Calculated properties

With r2SCAN, we obtain for an O atom (bonded to 2 In and 1 Zn; 3.29 Å from the defect) at an O vacancy holding one H (charge +1; as H on metal; the missing O was bonded to 1 In and 3 Zn; nearest metals Zn at 2.0 Å, Zn at 2.1 Å, Zn at 2.4 Å, In at 2.5 Å and In at 3.0 Å) in amorphous In-Ga-Zn oxide (In:Ga:Zn = 3:1:1) (remark: such values missed their lab check; a learned potential made the glass) a ¹⁷O quadrupolar coupling constant C_Q of 3.37 MHz and an asymmetry ηQ of the quadrupole coupling tensor of 0.56.

With r2SCAN, we obtain for W (No. 229) (under (110)[1-11] shear, all other stress components relaxed) a minimum W–W distance at maximum stress among atoms that are neighbors in the unstrained crystal of 2.67 Å and a length of the longest original W–W bond at the stress maximum of 3.43 Å.

With PBEsol ΔSCF on r2SCAN geometries, we obtain for Si-site Ga (Ga_Si) in 4H-SiC (4H polytype, charge -1, on the Si site with 4 C at 1.89 to 1.90 Å, atom: C with 3 Si at 1.84 to 1.85 Å and 1 Ga at 2.00 Å, 2.0 Å from the defect) (remark: such values missed their lab check) a C 1s core-level shift relative to the same site in the perfect crystal of -0.88 eV and a ΔEB(C 1s) relative to the perfect-crystal C site average of -0.85 eV.

With rev-vdW-DF2, we obtain for NbO2 (I41/a) a maximum phonon frequency without LO-TO splitting of 737 cm^-1, a zero-point vibrational energy of 0.067 eV atom⁻¹ and a S_vib at 298 K per mole of formula units of 54.8 J/(mol K).